Calculated properties

compound & space group & case & theory & result \\
\hline
K4Sc2In2PO7 & Cm & close pair & HSE12s & theoretical largest energy gap near the Fermi level 2.367 eV; theoretical E$_{LUMO}$ − E$_{HOMO}$ 2.367 eV \\
Ti$_6$CoCu$_5$(0 0 1) surface & C2/m & thickness t = 18.9 Å & PBEsol & net magnetic moment μ 0.17 μB per atom \\
PdNiGe & P$\bar{6}$2m & - & r2SCAN & average DOS within approximately ±0.2 eV of the Fermi level 0.279 states/eV per atom \\
Nb$_8$Ni & I4/mmm & - & HSEsol & theoretical electronic band gap 0.00 eV \\
Co3Pt & I4/mmm & - & SOGGA11 & average DOS within approximately ±0.4 eV of the Fermi level 1.274 states/eV per atom; spin polarization near the Fermi level -57.46 %; maximum local spin moment 1.766 Bohr magnetons \\
Nb$_2$RhCo & P4/mmm & neutral niobium monovacancy, periodic cell with 32 atoms & r2SCAN & average DOS within approximately ±0.4 eV of the Fermi level 0.919 states/eV per atom \\
Ba$_2$MgAl$_3$Ge$_4$ & P$\bar{4}$m2 & neutral germanium monovacancy (site 2 of 3), periodic cell with 30 atoms & MS-PBEl & average DOS within approximately ±0.4 eV of the Fermi level 0.259 states/eV per atom \\
rhombohedral BiAlO3 & R3c & Te substituting for Al, 1 in 8 & PBEsol & net spin magnetic moment per cell 1 Bohr magnetons; maximum local spin moment 0.149 Bohr magnetons \\